DFT results

PBE0-D3(BJ) run on the gas-phase reaction Sr(Me-amd)2 → Sr(Me-amd) + Me-amd, Me-amd: N,N'-dimethylacetamidinato (remark: not checked against measurements) finished: bond dissociation enthalpy at 298 K = 376.7 kJ mol⁻¹, reaction entropy at 298 K and 1 bar = 191 J/(mol K)
PBE0-D3(BJ) run on the gas-phase reaction Si(NMe2)3(OSiH3) → Si(NMe2)3 + OSiH3 (remark: not checked against measurements) finished: bond dissociation enthalpy at 298 K = 556.4 kJ mol⁻¹, reaction entropy at 298 K and 1 bar = 184 J/(mol K)
ωB97M(2)//PBE0-D3(BJ) run on gas-phase reaction Ru(CO)4(py) → Ru(CO)4 + pyridine, py: pyridine (remark: this method missed its lab check) finished: bond dissociation enthalpy at 298 K = 114.2 kJ mol⁻¹
CCSD(T)//PBE0-D3(BJ) run on gas-phase reaction InCl2(NSi2H6) → InCl2 + NSi2H6, NSi2H6: disilylamido (remark: not checked against measurements) finished: bond dissociation enthalpy at 298 K = 323.8 kJ mol⁻¹
PBE0-D3(BJ) run on gas-phase reaction YCp2(NH2) → YCp2 + NH2 (remark: not checked against measurements) finished: bond dissociation enthalpy at 298 K = 406.8 kJ mol⁻¹, reaction entropy at 298 K and 1 bar = 164 J/(mol K)
ωB97M(2)//PBE0-D3(BJ) run on gas-phase reaction AlMeCl2(C2H4) → AlMeCl2 + C2H4 (remark: this method missed its lab check) finished: bond dissociation enthalpy at 298 K = 41.5 kJ mol⁻¹
PBE0-D3(BJ) run on gas-phase reaction Cr(CO)5(N2) → Cr(CO)4(N2) + CO (remark: this method missed its lab check) finished: bond dissociation enthalpy at 298 K = 173.0 kJ mol⁻¹, reaction entropy at 298 K and 1 bar = 169 J/(mol K)
ωB97M(2)//PBE0-D3(BJ) run on gas-phase reaction TaF5(NCMe) → TaF5 + MeCN, NCMe: acetonitrile (remark: not checked against measurements) finished: bond dissociation enthalpy at 298 K = 94.6 kJ mol⁻¹
ωB97M(2)//PBE0-D3(BJ) run on gas-phase reaction Hf(SMe)4 → Hf(SMe)3 + SMe (remark: not checked against measurements) finished: bond dissociation enthalpy at 298 K = 388.7 kJ mol⁻¹
PBE0-D3(BJ) run on gas-phase reaction TiEt2 → TiEt + Et (remark: a ground state's spin is unsure) finished: bond dissociation enthalpy at 298 K = 233.7 kJ mol⁻¹, reaction entropy at 298 K and 1 bar = 183 J/(mol K)
PBE0-D3(BJ) run on gas-phase reaction Ti(NMe2)3(NSi2H6) → Ti(NMe2)3 + NSi2H6, NSi2H6: disilylamido (remark: not checked against measurements) finished: bond dissociation enthalpy at 298 K = 415.9 kJ mol⁻¹, reaction entropy at 298 K and 1 bar = 199 J/(mol K)
PBE0-D3(BJ) run on the gas-phase reaction SbMe2(OSiMe3) → SbMe2 + OSiMe3 (remark: not checked against measurements) finished: bond dissociation enthalpy at 298 K = 348.5 kJ mol⁻¹, reaction entropy at 298 K and 1 bar = 176 J/(mol K)